Computed values

At the PBEsol level, Al4 W1 [I4/m] (remark: doubtful: the cell is unstable against strain in DFT) shows an elastic constant C11 of 138.7 GPa, an elastic constant C12 of 173.7 GPa, an elastic constant C13 of 94.32 GPa, an elastic constant C33 of 213.5 GPa and an elastic constant C44 of 54.75 GPa. At the MACE-MPA-0 (machine-learned potential) level, Co1 Mo1 Ti1 [P3m1] shows an elastic constant C11 of 217.6 GPa, an elastic constant C12 of 198.3 GPa, an elastic constant C13 of 148.8 GPa, an elastic constant C33 of 257.3 GPa and an elastic constant C44 of -205.9 GPa. At the PET-OMat-S (machine-learned potential) level, Au1 Pd1 Sn4 [P4/mmm] shows an elastic constant C11 of 70.32 GPa, an elastic constant C12 of 68.42 GPa, an elastic constant C13 of 61.63 GPa, an elastic constant C33 of 88.04 GPa and an elastic constant C44 of 2.12 GPa. According to PET-OMat-S (machine-learned potential), Au3 In4 Ni5 [P3m1] has an elastic constant C11 of 169.9 GPa, an elastic constant C12 of 109.2 GPa, an elastic constant C13 of 82.44 GPa, an elastic constant C33 of 110.2 GPa and an elastic constant C44 of -0.76 GPa. According to MACE-MPA-0 (machine-learned potential), Fe4 Ga1 In3 Ni8 [Pm-3m] has an elastic constant C11 of 148.5 GPa, an elastic constant C12 of 148.5 GPa and an elastic constant C44 of 85.58 GPa. According to MACE-MPA-0 (machine-learned potential), Fe2 In3 [P-3m1] has an elastic constant C11 of 74.04 GPa, an elastic constant C12 of 126.6 GPa, an elastic constant C13 of 41.19 GPa, an elastic constant C33 of 176.8 GPa and an elastic constant C44 of 27.72 GPa. According to PBEsol, Pd1 Ru1 Ti6 [Pm-3] (remark: doubtful: the cell is unstable against strain in DFT) has an elastic constant C11 of 190.4 GPa, an elastic constant C12 of 141.8 GPa and an elastic constant C44 of -250.8 GPa. According to SevenNet-0 (machine-learned potential), Co1 Mn7 [R-3m] has an elastic constant C11 of 243.7 GPa, an elastic constant C12 of 154.0 GPa, an elastic constant C13 of 127.2 GPa, an elastic constant C33 of 314.4 GPa and an elastic constant C44 of 16.83 GPa. At the PET-OMat-S (machine-learned potential) level, Ga1 Pd1 Rh1 Ti1 [F-43m] (remark: doubtful: the cell is unstable against strain in DFT) shows an elastic constant C11 of 135.6 GPa, an elastic constant C12 of 188.6 GPa and an elastic constant C44 of 65.72 GPa. According to rigid-ion Morse (force field), Ba2 O3 Zn1 [P-3m1] (remark: doubtful: it relaxed to a cell whose proportions differ from the given one's by over 8%) has an elastic constant C11 of 24.17 GPa, an elastic constant C12 of 119.8 GPa, an elastic constant C13 of 54.48 GPa, an elastic constant C33 of 155.3 GPa and an elastic constant C44 of 45.38 GPa. At the SevenNet-l3i5 (machine-learned potential) level, As1 Au1 F6 [Fm-3m] shows an elastic constant C11 of 22.65 GPa, an elastic constant C12 of 32.78 GPa and an elastic constant C44 of 1.24 GPa. At the LDA level, LuN2 [Fm-3m] (on the lattice of NpN2) (remark: doubtful) shows an elastic constant C11 of 0.01 GPa.